{"formula": "loss of one H atom from adsorbed CH₂C(O)CHC(CH)O to the Ru(101̄1) surface, leaving CH₂C(O)CHC(C)O* and H*", "xc": "optB88-vdW//rev-vdW-DF2", "remark": "not checked against measurements", "reaction energy for separately adsorbed reactants and products [eV]": -0.31}
{"formula": "amorphous SiO₂ with 4.1 OH per 100 Å² of surface", "case": "reaction O-[C4H12NSi]* + Hf(MeCp)2Me(OMe) → O-Hf(MeCp)2(OMe)* + [C4H12NSi]Me (Hf(MeCp)2Me(OMe) = methoxo(methyl)bis(methylcyclopentadienyl)hafnium) at a full inhibitor layer of bis(dimethylamino)dimethylsilane (bound by SiMe2(NMe2)2 + H* → SiC4H12N* + C2H7N; 2.1 per nm²), in-plane cell area 1.45 nm²", "xc": "ωB97M-V//r2SCAN+rVV10", "remark": "not checked against measurements; one patch of a glass that a learned potential made; the slab has a lower form", "final-state energy with products adsorbed, relative to reactants at infinite separation [eV]": -0.46, "E(separated products) − E(separated reactants) [eV]": -0.40}
{"formula": "surface decomposition of CH₂CN* to CHCN* + H* on the Si termination of NiSi₂(111)", "xc": "optB88-vdW//rev-vdW-DF2", "remark": "not checked against measurements", "reaction energy for separately adsorbed reactants and products [eV]": 0.28}
{"formula": "amorphous HfO₂ with 6.7 OH per 100 Å² of surface", "case": "reaction butanal → C4H7O* + H* (as an enolate), in-plane cell area 1.19 nm²", "xc": "ωB97M-V//r2SCAN+rVV10", "remark": "not checked against measurements; one patch of a glass that a learned potential made", "adsorbed-product state energy with respect to the isolated reactants (with annealing of the surface) [eV]": -0.86}
{"formula": "loss of one H atom from adsorbed CH₃CC to the Co(0001) surface, leaving CH₂CC* and H*", "xc": "r2SCAN+rVV10//rev-vdW-DF2", "remark": "not checked against measurements", "reaction energy for separately adsorbed reactants and products [eV]": 0.26}
{"formula": "surface reaction TaF₅(ads) + AlCl₃(ads) → AlCl₃F(ads) + TaF₄(ads) on Al-terminated Al₃Ta(110)", "xc": "RPBE//rev-vdW-DF2", "remark": "this method puts whole depositions too far uphill", "reaction energy for separately adsorbed reactants and products [eV]": -0.27}
{"formula": "Al(CH₂CHCH₂)I(ads) → Al(CH₂CHCH₂)(ads) + I(ads) on CoAl(110) with mixed Al/Co termination", "xc": "rev-vdW-DF2", "remark": "this method puts whole depositions too far uphill", "reaction energy for separately adsorbed reactants and products [eV]": -0.46}
{"formula": "surface step Al(Me-amd)(CH₃)₂* → Al(CH₃)₂* + Me-amd* on the Al/Ir-terminated IrAl(110) surface", "case": "Me-amd: N,N'-dimethylacetamidinate", "xc": "r2SCAN+rVV10//rev-vdW-DF2", "remark": "this method puts whole depositions too far uphill", "reaction energy for separately adsorbed reactants and products [eV]": -0.22}
{"formula": "reaction Ir(EtCp)(chd)* → Ir(cyclo[C(CHCH3)CHCHCHCH])(chd)* + H* on Ir(111)", "case": "chd: 1,3-cyclohexadiene", "xc": "RPBE//rev-vdW-DF2", "remark": "this method puts whole depositions too far uphill", "reaction energy for separately adsorbed reactants and products [eV]": -1.42}
{"formula": "CH₂CH* → CH₂C* + H* step on the Al-terminated γ-TiAl(110) slab", "xc": "r2SCAN+rVV10//rev-vdW-DF2", "remark": "not checked against measurements; the slab's lower magnetic state isn't used", "reaction energy for separately adsorbed reactants and products [eV]": -0.48}
{"formula": "elementary step *SiCl → *Cl + *Si on Rh(111)", "xc": "r2SCAN+rVV10//rev-vdW-DF2", "remark": "not checked against measurements; the slab's lower magnetic state isn't used", "reaction energy for separately adsorbed reactants and products [eV]": -0.01}
{"formula": "decomposition of adsorbed CCHCH(O)CCC to adsorbed CCCCHO and adsorbed CHC on the Mo(110) surface", "xc": "RPBE//rev-vdW-DF2", "remark": "not checked against measurements", "reaction energy for separately adsorbed reactants and products [eV]": -1.08}
{"formula": "AlH(CH₃)₂F(ads) → AlH(CH₃)₂(ads) + F(ads) on RhAl(110) with mixed Al/Rh termination", "xc": "r2SCAN+rVV10//rev-vdW-DF2", "remark": "this method puts whole depositions too far uphill; a pose with a barely broken bond is lower; a bond is so stretched that an adsorbate may be little more than its pieces", "reaction energy for separately adsorbed reactants and products [eV]": 0.52}
{"formula": "the reaction SiH2N(C(CH3)(NCH3))(CH3)* → Me-amd* + SiH2* on Ni-terminated δ-Ni2Si(100) (axes b < a < c)", "case": "Me-amd: N,N'-dimethylacetamidinate", "xc": "rev-vdW-DF2", "remark": "not checked against measurements", "reaction energy for separately adsorbed reactants and products [eV]": 0.31}
{"formula": "bare (110) face of tungsten", "case": "reaction C5H13O2Si* + H2O → C5H14O3Si + H* at a full inhibitor layer of trimethoxy(propyl)silane (bound by Si(nPr)(OMe)3 → SiC5H13O2* + CH2O* + ½ H2; 2.0 per nm²), in-plane cell area 1.48 nm²", "xc": "optB88-vdW//r2SCAN+rVV10", "remark": "r2SCAN+rVV10 missed its lab check on layers' densities and losses; other bonds change too; the reference surface relaxed to a lower form", "final-state energy with products adsorbed, relative to reactants at infinite separation [eV]": -0.41, "E(separated products) − E(separated reactants) [eV]": 0.28, "energy of desorption of the volatile product [eV]": 0.69}
{"formula": "amorphous TiO2", "case": "reaction Ti-O + NH3 → Ti-NH2 + H-O of one molecule with one Ti-O bond, at one 1.92 Å bond picked as typical, with the attacked Ti bonded to 6 O, and the leaving O to 3 Ti at angles of 97° and 155° to the bond", "xc": "PBE0-D3(BJ) on r2SCAN+rVV10 geometries", "remark": "the same calculation in r2SCAN+rVV10 missed its lab check on reaction energies; a learned potential made the glass; other bonds change too; the search is unsure in glasses with a metal; the attacked bond doesn't fully break", "overall reaction energy from the free gas molecule and guest-free glass to the product (negative if downhill) [eV]": 1.05}
{"formula": "Cu2O(100) with 5.6 bridging OH per nm² (a model of copper's native oxide)", "case": "reaction EtOH → OEt* + H* (by O-H scission; EtOH = ethanol), 1.43 nm² cell", "xc": "HSE06-D3(BJ)//r2SCAN+rVV10", "remark": "not checked against measurements", "adsorbed-product state energy with respect to the isolated reactants (with annealing of the surface) [eV]": -0.75}
{"formula": "dissociation of adsorbed CHCHCHC into adsorbed CHCHC and adsorbed CH on the Ru/Si-terminated (110) surface of CsCl-type RuSi", "xc": "r2SCAN+rVV10//rev-vdW-DF2", "remark": "not checked against measurements", "reaction energy for separately adsorbed reactants and products [eV]": 0.36}
{"formula": "dissociation of adsorbed Ta(CH₃)Cl into adsorbed TaCl and CH₃ on the Si-terminated TaSi₂(101̄2) surface", "xc": "rev-vdW-DF2", "remark": "this method puts whole depositions too far uphill", "reaction energy for separately adsorbed reactants and products [eV]": -0.47}
{"formula": "hydroxyl-terminated α-Al₂O₃(0001), 15.3 bridging OH per nm²", "case": "reaction O-H* + O-AlMe2* → (O)2AlMe* + CH4 (later ligand exchange; following O-H* + AlMe3 → O-AlMe2* + CH4; the grafted Al is bonded to one O and one OH of the surface), in-plane supercell area 1.37 nm²", "xc": "RPBE//r2SCAN+rVV10", "remark": "not checked against measurements", "reaction energy ΔEr to the isolated products [eV]": -1.55, "reaction energy, final state = products on the surface before desorption [eV]": -1.49, "energy required to desorb the gaseous product [eV]": -0.06}
{"formula": "H-passivated Si(111)", "case": "reaction H(g) + H* → H2(g) (abstraction by a radical) at a surface Si atom, in-plane supercell area 1.15 nm²", "xc": "r2SCAN+rVV10", "remark": "not checked against measurements", "E(separated products) − E(separated reactants) [eV]": -1.18, "reaction energy from separated reactants to adsorbed products, before desorption [eV]": -1.20, "energy required to desorb the gaseous product [eV]": 0.03}
{"formula": "formation of C* and CCCCC* from open-chain C6* on the Al-terminated RuAl(100) slab", "case": "chain-C6: a chain of bare carbon atoms", "xc": "r2SCAN+rVV10//rev-vdW-DF2", "remark": "not checked against measurements", "reaction energy for separately adsorbed reactants and products [eV]": 0.64}
{"formula": "decomposition of adsorbed SiCl₂N(C(CH₃)(NCH₃))(CH₃) to adsorbed N,N'-dimethylacetamidinate and adsorbed SiCl₂ over the Co/Si-terminated (100) surface of CoSi", "case": "Me-amd: N,N'-dimethylacetamidinate", "xc": "optB88-vdW//rev-vdW-DF2", "remark": "not checked against measurements", "reaction energy for separately adsorbed reactants and products [eV]": 0.29}
{"formula": "reaction C2H4* → CH2CH* + H* on Si-terminated ZrSi2(021) (axes c < a < b)", "xc": "rev-vdW-DF2", "remark": "not checked against measurements", "reaction energy for separately adsorbed reactants and products [eV]": -0.32}
{"formula": "reaction Ti(cyclo[CCHCHCHCH])* → Ti* + cyclo[CCHCHCHCH]* on Si-terminated C54-TiSi2(111) precovered with 8.8 Si per nm²", "case": "slab cell with a surface area of 1.36 nm²", "xc": "r2SCAN+rVV10//rev-vdW-DF2", "remark": "this method puts whole depositions too far uphill", "reaction energy for separately adsorbed reactants and products [eV]": 2.05}
{"formula": "step in which adsorbed CH₂C and adsorbed O react to give adsorbed CHC and adsorbed OH on Cu(111)", "xc": "rev-vdW-DF2", "remark": "not checked against measurements", "reaction energy for separately adsorbed reactants and products [eV]": -0.23}
{"formula": "the reaction MoOBr2* → MoBr2* + O* on Mo/N-terminated β-Mo2N(001)", "xc": "r2SCAN+rVV10//rev-vdW-DF2", "remark": "this method puts whole depositions too far uphill", "reaction energy for separately adsorbed reactants and products [eV]": 0.21}
{"formula": "decomposition of adsorbed Ta(NH₃)I₄ to adsorbed Ta(NH₂)I₄ and adsorbed H on the nitrogen-terminated (101̄1) face of ε-TaN", "xc": "rev-vdW-DF2", "remark": "this method puts whole depositions too far uphill", "reaction energy for separately adsorbed reactants and products [eV]": -1.25}
{"formula": "Si0.5Ge0.5(100)-(2×1), with one H on each dimer atom", "case": "etch step (*Si)GeH3 → *SiH + GeH2(g) (GeH2 leaving; once the site has reacted with 2 H2), at the Ge that starts bonded to H at 1.53, H at 1.53, H at 1.54 and Si at 2.39 Å, whose 1.53 Å bond breaks, whose 2.39 Å bond breaks, 1.22 nm² cell", "xc": "HSE06-D3(BJ)//r2SCAN+rVV10 with a CCSD(T) cluster correction", "remark": "r2SCAN+rVV10 missed its lab check on desorption; may include the relief of strain in an etched pit; one random arrangement of the alloy", "energy of reaction to form the isolated products [eV]": 1.99}
{"formula": "otherwise clean Si(001) 2×1 surface with one Ga atom in the nearest equivalent outermost-layer site not bonded to the site", "case": "reaction Cl* + H* → HCl(g) (recombinative desorption) at neighbouring atoms of two dimers in one row (Si-Cl and Si-H), in-plane supercell area 2.36 nm²", "xc": "rev-vdW-DF2//r2SCAN+rVV10", "remark": "not checked against measurements", "reaction energy ΔEr to the isolated products [eV]": 2.36, "reaction energy, final state = products on the surface before desorption [eV]": 1.99, "energy required to desorb the gaseous product [eV]": 0.38}
{"formula": "a-SiN:H ([H] = 20 at.%, cell composition Si₄₄N₆₂H₂₆)", "case": "reaction Si-N + H2S → Si-SH + H-N of one molecule with one Si-N bond, at one 1.79 Å bond picked for a low transition state, for a low product and as typical, with the attacked Si bonded to 1 H and 3 N, and the leaving N to 1 H and 2 Si at angles of 109° and 136° to the bond", "xc": "PBE0-D3(BJ) on r2SCAN+rVV10 geometries", "remark": "the same calculation in r2SCAN+rVV10 missed its lab check on reaction energies; the glass is a bond-switching model; includes a lasting rearrangement of the glass", "overall reaction energy from the free gas molecule and guest-free glass to the product (negative if downhill) [eV]": -1.36}
{"formula": "AlN(0001) slab in which three of every four top aluminum atoms carry NH₂ and the fourth carries NH₃", "case": "reaction NH2* + Hacac → acac* + NH3 (Hacac = acetylacetone (enol)), in-plane cell area 1.00 nm²", "xc": "r2SCAN+rVV10", "remark": "not checked against measurements; the polar slab has an unscreened field", "E(separated products) − E(separated reactants) [eV]": 0.70}